Computed values

formula	system	method	remark	isotropic hyperfine interaction with the indium-115 nucleus [MHz]	A_min(¹¹⁵In) (hyperfine principal value of smallest magnitude) [MHz]	principal ¹¹⁵In hyperfine coupling constant of intermediate magnitude [MHz]	largest-magnitude principal value of the ¹¹⁵In hyperfine tensor [MHz]
amorphous InGaZnO4	In atom (neighbours O at 2.12, 2.13, 2.18 and 2.24 Å; nearest metal Ga at 2.79 Å; 1.79 Å from the defect) with the most spin in its sphere at an O vacancy holding one H (charge 0; as H on metal; the missing O was bonded to 1 In, 1 Ga and 1 Zn; nearest metals Ga at 1.6 Å, In at 1.8 Å, Ga at 2.6 Å, Ga at 3.5 Å and Ga at 3.6 Å)	DFT (r2SCAN)	not checked against measurements; a learned potential made the glass; the structure isn't a minimum in HSE06; this method's Ga and In couplings were 30 to 70% too small in two measured radicals; the isotropic part lacks core polarization; this form is never the stable one in HSE06	2115	2032	2038	2276